Computed values

Experiment gives unstrained KMgF3 (cubic perovskite, Pm-3m) a Debye temperature of 556.5 K (293 K, from elastic constants, from room-temperature elastic constants, Hill average, ultrasonic pulse). Experiment gives unstrained KMgF3 (perovskite structure, Pm-3m) a transverse speed of sound of 3.87 km/s (polycrystal). Experiment gives unstrained KMgF3 (perovskite, Pm-3m) a longitudinal speed of sound of 6.669 km/s (single crystal, 293 K, Hill average of single-crystal constants, ultrasonic pulse). PBE gives KMgF₃ (Pm3̄m) (cell parameters taken from KMnF₃) a longitudinal wave speed c_L in a polycrystal of 5.285 km s⁻¹, a v_t (polycrystal) of 3.299 km s⁻¹ and an elastic-constant Debye temperature T_D of 437.0 K.